A Cl atom (bonded to Al; accepting 2 H bonds from N) of intact adsorbed AlMe2Cl on AlN(10-10) fully covered with Al-NH₂ and N-H groups (one NH₂ per top Al, one H per top N) (coverage 1.08 per nm²) was studied in r²SCAN ΔSCF on r²SCAN+rVV10 geometries (remark: not checked against measurements), where its core-level Cl 2p3/2 binding-energy shift (relative to Cl bonded to Al in gaseous AlMe2Cl) equals -2.37 eV, its initial-state part of the Cl 2p3/2 shift (relative to Cl bonded to Al in gaseous AlMe2Cl) equals -1.04 eV and its final-state (screening) part of the Cl 2p3/2 shift (relative to Cl bonded to Al in gaseous AlMe2Cl) equals -1.33 eV. A Cl atom (bonded to W, and to Rh of the surface) of intact adsorbed WOCl4 on pristine rhodium (111) substrate (coverage 1.01 per nm²) was studied in RPBE ΔSCF on r²SCAN+rVV10 geometries (remark: not checked against measurements; partly dissociated, with a bond stretched by over 18%; at best metastable, as a reacted form is lower), where its core-level Cl 2p3/2 binding-energy shift (relative to Cl bonded to W in gaseous WOCl4, after adding the adsorbate-free surface's work function) equals -1.99 eV. Within RPBE ΔSCF on r²SCAN+rVV10 geometries, a Cl atom (bonded to 4 Ta of the surface) of reacted TaCl5 (split into Cl3Ta (on Ta) and 2 × Cl (on Ta)) on pristine tantalum (110) substrate (coverage 0.81 per nm²) (remark: not checked against measurements; other products may be lower) is found to have a core-level Cl 2p3/2 binding-energy shift (relative to Cl bonded to Ta in gaseous TaCl5, a mean over 5 such atoms, after adding the adsorbate-free surface's work function) of -1.32 eV. Within HSE06 ΔSCF on r²SCAN+rVV10 geometries, a Cl atom (in Cl4Si2; bonded to Si; one of 4 alike) of reacted Si2Cl6 (split into Cl4Si2 (on O) and 2 × Cl (on Hf)) on hydroxylated m-HfO₂(-111) surface with terminal OH, bridging OH and H₂O coverages of 2.3, 2.3 and 2.3 nm⁻² (coverage 0.76 per nm²) (remark: not checked against measurements; other products may be lower) is found to have a core-level Cl 2p3/2 binding-energy shift (relative to Cl bonded to Si in gaseous Si2Cl6) of -1.95 eV.